Pd2AuIn [P4/mmm] by rev-vdW-DF2 → E_form -0.4 eV per atom
MgCdHgZnO4 [Cm] by DFT-PBEsol → E_form -1.3 eV per atom
HfRu₂Al [R3̄m, No. 166] by MS2 (remark: doubtful: it includes the strain energy of another functional's geometry) → E_form -0.8 eV per atom
SrAlSi₂ [P3̄m1, No. 164] by DFT-r2SCAN → E_form -0.4 eV per atom
PdAg₃ [I4/mmm, No. 139] by r2SCAN+SOC → E_form -0.1 eV per atom
Ta₄CoSi [I422, No. 97] by DFT-HSE06 → E_form -0.4 eV per atom
AuAl₆Si₂ [P6̄2m, No. 189] by MACE-MPA-0 (machine-learned potential) → E_form 0.0 eV per atom
Cs₂HfSe₃ [Cmcm, No. 63] by AM05 → E_form -1.5 eV per atom